Calculated properties

Ba2FeTaO6 (P4/mmm, tetragonal) was studied in GGA-PBEsol, where its heat of formation equals -2.66 eV atom⁻¹.
Within GGA-PBE, GdPtHgMg (F-43m) is found to have a heat of formation of -0.68 eV atom⁻¹.
Ba2NbZrO6 (P4/mmm) was studied in LAK (remark: doubtful: it includes the strain energy of another functional's geometry), where its heat of formation equals -3.37 eV atom⁻¹.
Within GGA-PBE, BaCaZr2O6 (Imm2, orthorhombic) is found to have a heat of formation of -3.29 eV atom⁻¹.
Within rev-vdW-DF2, ordered W0.5Mo0.5S2 (P-6m2, hexagonal) is found to have a heat of formation of -1.00 eV atom⁻¹.
Mo2Se3Te (Pmn21) was studied in LDA (remark: doubtful: it includes the strain energy of another functional's geometry), where its heat of formation equals -0.56 eV atom⁻¹.
ZnSnPAs (I212121) was studied in r²SCAN, where its heat of formation equals -0.26 eV atom⁻¹.
Within PET-OMAD-S (machine-learned potential), a 2D sheet of PbBi2Te4 is found to have a heat of formation of -0.25 eV atom⁻¹.
Sn7GeO8 (Cm) was studied in r²SCAN (remark: doubtful: it includes the strain energy of another functional's geometry), where its heat of formation equals -1.21 eV atom⁻¹.
MgY2SnS6 (P-6m2, hexagonal) was studied in PET-OMat-S (machine-learned potential), where its heat of formation equals -1.28 eV atom⁻¹.
Within optB88-vdW, CoMo (Pm-3m, cubic) is found to have a heat of formation of 0.26 eV atom⁻¹.
Ge2SbGaTe5 (P3m1, trigonal) was studied in LDA (remark: doubtful: it includes the strain energy of another functional's geometry), where its heat of formation equals -0.06 eV atom⁻¹.
HfSiC2 (R3m, rhombohedral) was studied in PET-MAD-S 1.6 (machine-learned potential), where its heat of formation equals -0.14 eV atom⁻¹.
Within SCAN, La2Ru6InSi3 (Pmm2, orthorhombic) (remark: doubtful: it includes the strain energy of another functional's geometry) is found to have a heat of formation of -0.47 eV atom⁻¹.
SiO2 (I-4, tetragonal) was studied in RPBE (remark: doubtful: it includes the strain energy of another functional's geometry), where its heat of formation equals -2.66 eV atom⁻¹. Experimentally, SiO2 (alpha quartz, P3121) has a formation enthalpy of -910.94 kJ/mol.
Within r²SCAN, a 2D sheet of SnPtSe4 (remark: doubtful: it includes the strain energy of another functional's geometry) is found to have a heat of formation of -0.43 eV atom⁻¹.
ZnZrBr6 (R-3) was studied in PET-OMat-S (machine-learned potential), where its heat of formation equals -1.26 eV atom⁻¹.
Within LDA, In3PAs2 (P3m1) is found to have a heat of formation of -0.21 eV atom⁻¹.
Within SevenNet-0 (machine-learned potential), NaOH (Pbcm, orthorhombic) is found to have a heat of formation of -1.35 eV atom⁻¹. In experiments on NaOH (rhombic, Cmcm), the formation enthalpy is -425 kJ/mol (298 K).
GePbCSn (Pmm2, orthorhombic) was studied in LDA (remark: doubtful: it includes the strain energy of another functional's geometry), where its heat of formation equals 0.86 eV atom⁻¹.
Within r²SCAN, Sr2ZrTiO6 (P4/mmm, tetragonal) (remark: doubtful: it includes the strain energy of another functional's geometry) is found to have a heat of formation of -3.52 eV atom⁻¹.
Within LDA, Pb3GeO4 (Cm, monoclinic) (remark: doubtful: it includes the strain energy of another functional's geometry) is found to have a heat of formation of -1.14 eV atom⁻¹.
ordered CdS0.75Se0.25 (Pm, monoclinic) was studied in GGA-PBE, where its heat of formation equals -0.70 eV atom⁻¹.
Within GGA-PBEsol, MoCoNiSi6 (Imm2) is found to have a heat of formation of -0.33 eV atom⁻¹.
LiGaCl4 (C2/m) was studied in LDA (remark: doubtful: it includes the strain energy of another functional's geometry), where its heat of formation equals -1.51 eV atom⁻¹.
CoZnO2 (Cm) was studied in GGA-PBE, where its heat of formation equals -1.05 eV atom⁻¹.
ZrTi3Ge4Si4 (C2, monoclinic) was studied in r²SCAN, where its heat of formation equals -0.44 eV atom⁻¹.
MgHfO3 (R32) was studied in GGA-PBEsol, where its heat of formation equals -3.27 eV atom⁻¹.
ordered Ta0.5Nb0.5P (Imm2, orthorhombic) was studied in r²SCAN, where its heat of formation equals -1.06 eV atom⁻¹.
Within AM05, Mg2GeSiO6 (Cc) (remark: doubtful: it includes the strain energy of another functional's geometry) is found to have a heat of formation of -2.42 eV atom⁻¹.
Nb3ZrO8 (Cmmm, orthorhombic) was studied in PW91 (remark: doubtful: it includes the strain energy of another functional's geometry), where its heat of formation equals -2.76 eV atom⁻¹.
AuBi3 (Pm-3m, cubic) was studied in GGA-PBEsol, where its heat of formation equals 0.15 eV atom⁻¹.